Computed values

We ran r²SCAN on Hf6IrSb2 (P-62m, #189) and found that its imaginary part of the dielectric constant due to interband transitions at 3 eV is 14 and its imaginary part of the dielectric constant due to interband transitions at 5 eV is 11. We ran r²SCAN on Zn2Ga3 (P-3m1, #164) and found that its imaginary part of the dielectric constant due to interband transitions at 3 eV is 7.7 and its imaginary part of the dielectric constant due to interband transitions at 5 eV is 1.9. When Au2AgAl (Imm2, #44) is calculated with r²SCAN, the imaginary part of the dielectric constant due to interband transitions at 0.5 eV is 51, the imaginary part of the dielectric constant due to interband transitions at 0.75 eV is 60, the imaginary part of the dielectric constant due to interband transitions at 1 eV is 52, the imaginary part of the dielectric constant due to interband transitions at 1.25 eV is 40, the imaginary part of the dielectric constant due to interband transitions at 1.5 eV is 27 and the imaginary part of the dielectric constant due to interband transitions at 2 eV is 14. We ran r²SCAN on Bi2PdO4 (I4cm, #108) and found that its imaginary part of the dielectric constant due to interband transitions at 0.5 eV is 0.01, its imaginary part of the dielectric constant due to interband transitions at 0.75 eV is 0.62, its imaginary part of the dielectric constant due to interband transitions at 1 eV is 1.2, its imaginary part of the dielectric constant due to interband transitions at 1.25 eV is 1.6, its imaginary part of the dielectric constant due to interband transitions at 1.5 eV is 1.8 and its imaginary part of the dielectric constant due to interband transitions at 2 eV is 1.8. When Mg2Ni3In2 (R3m, #160) is calculated with r²SCAN, the imaginary part of the dielectric constant due to interband transitions at 3 eV is 12 and the imaginary part of the dielectric constant due to interband transitions at 5 eV is 5.8. We ran r²SCAN on Ba3Mg7Zn2 (R-3m, #166) and found that its imaginary part of the dielectric constant due to interband transitions at 3 eV is 8.2 and its imaginary part of the dielectric constant due to interband transitions at 5 eV is 1.9. We ran r²SCAN on ScMgPt (Pnma, #62) and found that its imaginary part of the dielectric constant due to interband transitions at 3 eV is 7.6 and its imaginary part of the dielectric constant due to interband transitions at 5 eV is 6.6. When Sr2NiAg (Amm2, #38) is calculated with r²SCAN, the imaginary part of the dielectric constant due to interband transitions at 0.5 eV is 24, the imaginary part of the dielectric constant due to interband transitions at 0.75 eV is 28, the imaginary part of the dielectric constant due to interband transitions at 1 eV is 19, the imaginary part of the dielectric constant due to interband transitions at 1.25 eV is 19, the imaginary part of the dielectric constant due to interband transitions at 1.5 eV is 17 and the imaginary part of the dielectric constant due to interband transitions at 2 eV is 13. We ran r²SCAN on Ba2PtAgZn (P2_1/m, #11) and found that its imaginary part of the dielectric constant due to interband transitions at 0.5 eV is 52, its imaginary part of the dielectric constant due to interband transitions at 0.75 eV is 37, its imaginary part of the dielectric constant due to interband transitions at 1 eV is 27, its imaginary part of the dielectric constant due to interband transitions at 1.25 eV is 19, its imaginary part of the dielectric constant due to interband transitions at 1.5 eV is 19 and its imaginary part of the dielectric constant due to interband transitions at 2 eV is 10. When Y4AlGe8 (Pmm2, #25) is calculated with r²SCAN, the imaginary part of the dielectric constant due to interband transitions at 3 eV is 14 and the imaginary part of the dielectric constant due to interband transitions at 5 eV is 8.6. When Zr4Rh3Pd (Pm) is calculated with r²SCAN, the imaginary part of the dielectric constant due to interband transitions at 3 eV is 18 and the imaginary part of the dielectric constant due to interband transitions at 5 eV is 13. When ScNiAl4 (Cmcm, #63) is calculated with r²SCAN, the imaginary part of the dielectric constant due to interband transitions at 3 eV is 18 and the imaginary part of the dielectric constant due to interband transitions at 5 eV is 8.9.